crystal; space group; system; theory; result
Sc2HfAu3; P21/m, #11; non-spin-polarized; r²SCAN; "density 11.99 g/cm³; cohesive energy 4.87 eV/atom; states at Fermi level 0.457 per eV per atom"
K2NiO2; Pa-3, #205; -; r²SCAN+U; "shear modulus 8 GPa; Young's modulus 21 GPa"
BeSiS3; C2221, #20; -; r²SCAN+rVV10; "density 2.47 g/cm³; energy above competing phases 38 meV/atom; cohesive energy 4.50 eV/atom"
HfTeSe; P2/m, #10; -; r²SCAN; magnetic moment 0.00 μB per atom